According to r²SCAN, the Pd_B defect in cubic boron monophosphide has a Bader charge of the Pd atom (defect charge +2) of -0.16 e, a Bader charge of the Pd atom (defect charge +1) of -0.18 e, a Bader charge of the Pd atom (defect charge 0) of -0.26 e and a Bader charge of the Pd atom (defect charge -1) of -0.34 e.

At the r²SCAN level, the Pd_Hf defect in ordered Hf₀.₅Zr₀.₅O₂ (P-1) (chemically ordered alloy) shows a Bader charge of the Pd atom (defect charge 0) of 1.53 e, a Bader charge of the Pd atom (defect charge -1) of 1.32 e, a Bader charge of the Pd atom (defect charge -2) of 0.93 e, a Bader charge of the Pd atom (defect charge -3) of 0.62 e and a Bader charge of the Pd atom (defect charge -4) of 0.11 e.

According to r²SCAN, the Pdᵢ defect in ferroelectric LN (remark: the guest may have taken a host atom's site; this charge state isn't settled) has a Bader charge of the Pd atom (defect charge +5) of 1.60 e.

At the r²SCAN level, the Pdᵢ defect in cubic ordered In₀.₂₅Al₀.₇₅P (P-43m) (chemically ordered alloy) shows a Bader charge of the Pd atom (defect charge +1) of -0.29 e and a Bader charge of the Pd atom (defect charge 0) of -0.39 e.